DFT results

the aqueous cleavage of the Si-C bond of SiF3-CH3 (a cluster model of a low-k organosilicate) by acid hydrolysis with H3O⁺, 4 further explicit waters, etchant at 1 mol/L, associative path; ωB97M-V/C-PCM//B3LYP-D4 (remark: this method missed its lab check; the change with temperature is unreliable; probably too high, as the hydronium must stay beside the bond); per-bond log10 TST rate (rate in s⁻¹) for 1 M etchant at T = 80 °C: -15.9; per-bond log10 TST rate (rate in s⁻¹) for 1 M etchant at T = 160 °C: -12.5
the aqueous oxidation of the Ge-Si bond of GeH2(SiH3)-SiH3 (a cluster model of SiGe) by HO2⁻, 2 further explicit waters, etchant at 1 mol/L, multistep oxidation; LC-ωPBE-D3(BJ)/SMD//B3LYP-D4 (remark: this method missed its lab check; the change with temperature is unreliable; ωB97M-V's barriers for Ge and SiGe are far above those from measured etch rates); per-bond log10 TST rate (rate in s⁻¹) for 1 M etchant at T = 80 °C: 0.5
aqueous-phase rupture of the Ge–O linkage in Ge(OH)3-OGe(OH)3, a cluster mimicking GeO2, by a pair of HF molecules, 3 further explicit waters, etchant at 1 mol/L, its parts already together, associative path; LC-ωPBE-D3(BJ)/SMD//B3LYP-D4 (remark: this method missed its lab check; the change with temperature is unreliable); common logarithm of the transition-state theory (TST) rate per bond per second with 1 molar pre-associated etchant at 80 °C: 5.0
oxidation of the Si-Si bond in the silicon cluster model Si(OH)3-SiH3 by aqueous H2O2/NH3, 3 further explicit waters, etchant at 1 mol/L, its parts already together, multistep oxidation; PBE0-D3(BJ)/SMD//B3LYP-D4 (remark: this method missed its lab check; the change with temperature is unreliable); common logarithm of the transition-state theory (TST) rate per bond per second with 1 molar pre-associated etchant at 80 °C: 3.9
the aqueous cleavage of the Si-C bond of SiF3-CH3 (a cluster model of a low-k organosilicate) by two HF, 3 further explicit waters, etchant at 1 mol/L, its parts already together, associative path; r2SCAN-D4/SMD//B3LYP-D4 (remark: this method missed its lab check; the change with temperature is unreliable); common logarithm of the transition-state theory (TST) rate per bond per second with 1 molar pre-associated etchant at 80 °C: -6.8
Si–N hydrolysis (cluster: Si(CH3)(OH)2-NHSiH3, model for: SiCN, reagent and solvent: water), 3 further explicit waters, in pure water, associative path; r2SCAN-D4/SMD//B3LYP-D4 (remark: this method missed its lab check; the change with temperature is unreliable; ωB97M-V's Si-N barriers are far below those from measured etch rates); common logarithm of the transition-state theory (TST) rate per bond per second in pure water at 80 °C: -1.1; common logarithm of the transition-state theory (TST) rate per bond per second in pure water at 160 °C: -0.3
breaking of the Ge–H bond in GeH3-H by aqueous HF2⁻, 3 further explicit waters, etchant at 1 mol/L, direct path with no adduct; r2SCAN-D4/SMD//B3LYP-D4 (remark: this method missed its lab check; the change with temperature is unreliable; ωB97M-V's barriers for Ge and SiGe are far above those from measured etch rates); per-bond log10 TST rate (rate in s⁻¹) for 1 M etchant at T = 80 °C: -5.3
aqueous cleavage of the Si-O bond of Si(CH3)(OCH3)(CH2OC(O)(C(CH3)(=CH2)))-OCH3 by OH⁻, 3 further explicit waters, etchant at 1 mol/L, associative path; LC-ωPBE-D3(BJ)/SMD//B3LYP-D4 (remark: this method missed its lab check; the change with temperature is unreliable); per-bond log10 TST rate (rate in s⁻¹) for 1 M etchant at T = 80 °C: 1.7